DFT results

crystal	symmetry	functional	result
K2CoSe2	Immm	DFT (PBEsol)	mass density 3.90 g cm⁻³; N(EF) 0.29 per eV per atom
wurtzite-stannite Li2CdGeS4	-	HSE06 hybrid DFT	heat of formation -0.97 eV per atom
TlDyF4	P4/mmm	r2SCAN meta-GGA	V/N 16.2 Å^3/atom
SrNiF4	Cmc21	r²SCAN+U	heat of formation -3.27 eV per atom
cubic barium fluoride	-	r²SCAN+rVV10	net magnetic moment μ 0.00 Bohr magnetons per atom
MnZnAs	P21/m	r2SCAN meta-GGA	mass density 6.64 g cm⁻³; decomposition energy (negative if stable) 60 meV atom⁻¹; cohesion energy 2.77 eV per atom; N(EF) 0.27 per eV per atom
BaSbAs	Cmcm	r²SCAN+rVV10	net magnetic moment μ 0.00 Bohr magnetons per atom
Cs2SrGe4	I-4	r2SCAN meta-GGA	net magnetic moment μ 0.00 Bohr magnetons per atom
Cs3U3Se2S4	C2/m	DFT (PBE)	maximum magnetic moment on an individual atom 2.39 μB; magnetic polarization J 0.00 T; magnitude of the spin polarisation P at the Fermi energy 0.0 %; E(lowest non-FM order) − E(FM) -1 meV per magnetic atom
NaCuVF6	P42nm	r2SCAN meta-GGA	net magnetic moment μ 0.00 Bohr magnetons per atom
Mn3W2Cl12	C2/m	r²SCAN+U+rVV10	net magnetic moment μ 0.88 Bohr magnetons per atom
Rb2PbO3	Cmc21	HSE06 hybrid DFT	net magnetic moment μ 0.00 Bohr magnetons per atom